Simulation summary

ZrCrAs (space group No. 62), fixed ZrCrP cell
functional: DFT-HSE06
calculated electronic band gap: 0.00 eV

SnHfMoS6 (space group P3m1), at 4 GPa
functional: DFT-HSE06
calculated electronic band gap: 0.00 eV

MgTl2CdF6 (space group No. 123), under an applied pressure of 3 GPa
functional: M06-HF
calculated electronic band gap: 11.31 eV

VCrCo6 (space group P-6m2)
functional: HISS
calculated electronic band gap: 0.00 eV

In2Ga2SbTe3 (space group No. 44)
functional: DFT-HSE06
calculated electronic band gap: 0.00 eV

Gd2S2Te (space group I4/mmm)
functional: DFT-HSE06
calculated electronic band gap: 1.05 eV

Li2Ba2BiSb (space group No. 74), under biaxial strain of -1% in the (001) plane
functional: DFT-r2SCAN
calculated electronic band gap: 0.50 eV

KGdTe2 (space group R-3m), +0.5% uniaxial strain along [1-100]
functional: DFT-HSE06
remark: doubtful: the differences between the cells may be largely numerical noise or rounding
calculated electronic band gap: 1.66 eV

AgCN (space group P6mm)
functional: r2SCAN+D3(BJ)
remark: doubtful: it relaxed to a cell whose proportions differ from the given one's by over 8%
calculated electronic band gap: 1.62 eV

Cr3RuAl4 (space group P4/mmm)
functional: DFT-PBEsol
calculated electronic band gap: 0.00 eV

HfNb3C2P2 (space group P3m1), on the lattice of TiNb3C2P2
functional: DFT-HSE06
calculated electronic band gap: 0.00 eV

Ce4PdPtN4 (space group No. 65)
functional: DFT-PBEsol
calculated electronic band gap: 0.00 eV

NiAs-type IrSn (space group No. 194), under an applied pressure of 6 GPa
functional: DFT (LDA)
calculated electronic band gap: 0.00 eV

graphite (C) (space group P63/mmc), +3% shear strain between [11-20] and [0001]
functional: r2SCAN+rVV10
calculated electronic band gap: 0.00 eV
measured: unstrained C (graphite, P63/mmc): band gap = 0.0 eV (0 K)

Ba3ZrTi2O9 (space group No. 38), under biaxial strain of +0.5% in the (001) plane
functional: Hartree-Fock
calculated electronic band gap: 12.34 eV

ordered ReSe0.75Te1.25 (space group No. 8)
functional: DFT-HSE06
calculated electronic band gap: 0.00 eV

KMgPO4 (space group No. 14)
functional: DSH
calculated electronic band gap: 9.42 eV

AlBN2 (space group No. 160)
functional: HSE06@PBE
calculated electronic band gap: 4.47 eV

NiCu6In (space group No. 187), fixed AuCu6In cell
functional: DFT-PBEsol
calculated electronic band gap: 0.00 eV

AuSn4 (space group I41/a)
functional: DFT-HSE06
calculated electronic band gap: 0.00 eV

YZrTiNi9 (space group R3m), +2% biaxial strain in the (0001) plane
functional: HISS
calculated electronic band gap: 0.00 eV

Al4InP2Sb3 (space group No. 44), under uniaxial strain of -0.75% in the [001] direction
functional: DFT-HSE06
calculated electronic band gap: 1.36 eV

Hg2Mg3Se4Te (space group No. 44)
functional: DFT-HSE06
calculated electronic band gap: 1.14 eV

Nb3CN2 (space group No. 71), +4.5% shear deformation between [010] and [001]
functional: DFT-PBEsol
calculated electronic band gap: 0.00 eV